Calculated properties

Fe2YSi2 (I4/mmm, #139) | DFT-r2SCAN | computed band gap: 0.0 eV
BeGd2EuO5 (P2_1/c, #14) | r²SCAN shifted to the HSE06 gap | refractive index n_b at 589 nm: 2.16 | refractive index n in the crystallographic c direction at λ = 589 nm: 2.16 | real part of the refractive index for E ∥ a at 589 nm: 2.23
ThNa2KF8 (I-4m2, #119) | DFT-r2SCAN | Th–F nearest-neighbor distance: 2.33 Å | Na–F nearest-neighbor distance: 2.45 Å | K–F nearest-neighbor distance: 2.60 Å
Y2BaTe4 (Pnma, #62) | r²SCAN+rVV10 shifted to the HSE06 gap | computed absorption threshold measured from the band-gap energy: 0.75 eV | direct-transition absorption onset at α = 10 × 10⁴ cm⁻¹: 2.74 eV | 589 nm absorption coefficient due to k-conserving transitions: 0.84 per μm | limiting efficiency of a 0.5-micrometre-thick solar cell based on the direct absorption spectrum: 14.0 %
PbCaBr4 (C2/m, #12) | r²SCAN+rVV10 | effective hole mass for density of states calculations: 0.98 m₀ | valence-band effective DOS at 300 K: 2.4e+19 cm⁻³ | VB1–VB2 splitting: 0.66 eV
OsKRbCl6 (P312, #149) | DFT-HSE06 | computed smallest valence-to-conduction band separation at the same k-point: 1.69 eV
perovskite TaThN3 | DFT-HSE06 | computed smallest valence-to-conduction band separation at the same k-point: 0.90 eV | computed SOC-corrected band gap: 0.60 eV | computed spin-orbit-corrected direct band-gap energy: 0.60 eV
UBa2Li2Se5 (C2/m, #12) | r²SCAN+rVV10 shifted to the HSE06 gap | refractive index extrapolated to infinite wavelength: 2.29 | high-frequency dielectric constant ε_∞: 5.24 | refractive index at 589 nm: 2.44 | Δn(λ → ∞): 0.148 | double refraction for 589 nm light: 0.263 | direct-transition absorption onset at α = 1 × 10⁴ cm⁻¹: 2.49 eV
SrCuVO5H (P2_12_12_1, #19) | r²SCAN shifted to the HSE06 gap | refractive index extrapolated to infinite wavelength: 1.90 | high-frequency dielectric constant ε_∞: 3.63 | refractive index at 589 nm: 1.94 | Δn(λ → ∞): 0.056 | double refraction for 589 nm light: 0.063 | V_d: 33
Ca4SiP4 (P4_2/nmc, #137) | DFT-r2SCAN | shear modulus: 37.1 GPa | Young's modulus of elasticity: 92.3 GPa | Poisson's ratio ν: 0.24 | theoretical density: 2.49 g cm⁻³ | bulk modulus: 59.5 GPa | elastic anisotropy index Aᵁ: 0.12
Ga7RhBa2 (P-4m2, #115) | DFT-r2SCAN | mean atomic volume: 22 Å³ per atom
Sc6SbS5 (C2/m, #12), 121Sb Mössbauer parameters | DFT-r2SCAN | isomer shift at Sb nuclei (InSb standard): 1.60 mm/s | electric quadrupole interaction parameter eQV_zz for antimony: -0.09 mm/s
europium hydride bromide (EuHBr) (P4/nmm, #129) | r²SCAN shifted to the HSE06 gap | refractive index extrapolated to infinite wavelength: 2.05 | high-frequency dielectric constant ε_∞: 4.21 | refractive index at 589 nm: 2.16 | Δn(λ → ∞): 0.031 | double refraction for 589 nm light: 0.052 | direct-transition absorption onset at α = 1 × 10⁴ cm⁻¹: 2.58 eV
SrAg3Al (Cmcm) | DFT-r2SCAN | plasma energy ħω_p: 4.07 eV | rms Fermi velocity ⟨v_F²⟩^(1/2): 6.08 ×10⁵ m/s | ρλ: 19.6 ×10⁻¹⁶ Ω m² | lowest free-carrier plasma energy: 3.20 eV | ħω_p (max): 4.77 eV | electrical resistivity times electron mean free path (ρ·λ) for transport along the best axis: 14.6 ×10⁻¹⁶ Ω m²
AmAgZnP2 (P3m1) | DFT-r2SCAN | Fermi-level density of states: 0.48 per eV per atom
Sr4SiP4 (P-43n, #218) | DFT-HSE06 | computed smallest valence-to-conduction band separation at the same k-point: 2.00 eV | computed SOC-corrected band gap: 1.98 eV
CuV3P6O24 (R3, #146) | DFT-r2SCAN | density-of-states mass of conduction electrons: 16 m₀ | effective density of states in the conduction band at 300 K: 1.7e+21 cm⁻³ | E(next same-spin CB) − E(lowest CB): 0.00 eV | effective hole mass: 18 m₀ | effective hole mass for density of states calculations: 16 m₀ | valence-band effective DOS at 300 K: 1.6e+21 cm⁻³
PbBa3Br8 (I4/mmm, #139) | r²SCAN+rVV10 | average Bader volume of Ba: 27.4 Å3 | average Bader volume of Pb: 25.6 Å3 | average Bader volume of Br: 38.7 Å3
CuRh9Mo2 (P4/mmm, #123) | DFT-r2SCAN | unscreened free-carrier plasma energy ħω_p: 5.21 eV | smallest principal Drude plasma energy ħω_p: 4.24 eV | ħω of the lowest plasmon: 9.60 eV | plasmonic quality factor −ε_1/ε_2 at 633 nm: 0.46 | solar energy absorption of an opaque layer: 26 % | fraction of daylight transmitted by a 10-nm-thick film: 7 %
GeS2F12 (Pnnm, #58) | r²SCAN+rVV10 | heat of formation: -2.1 eV/atom
Rh5Zr4Mg (P4/mmm, #123) | DFT-r2SCAN | number of 4d electrons per zirconium atom in filled states: 2.9 | barycentre of the filled part of the Zr 4d band referenced to the Fermi energy: -3.16 eV | number of 4d electrons per rhodium atom in filled states: 8.4 | barycentre of the filled part of the Rh 4d band referenced to the Fermi energy: -3.17 eV
FeCr2V3P6O24 (P1, #1) | r²SCAN+U | valence-band effective DOS at 300 K: 7.2e+20 cm⁻³ | spacing between the uppermost valence band and the next one of like spin: 0.05 eV | energy offset to the valence-band maximum of the other spin channel: 0.09 eV
Ag2SrGeSe4 (Pmn2_1, #31) | r²SCAN+rVV10 | electron effective mass along c: 0.16 m₀ | electron effective mass m_e* along the a direction: 0.17 m₀ | electron effective mass along b: 0.20 m₀
PdCdCs2F6 (I4/mmm, #139) | DFT-HSE06 | computed smallest valence-to-conduction band separation at the same k-point: 3.43 eV | computed SOC-corrected band gap: 3.22 eV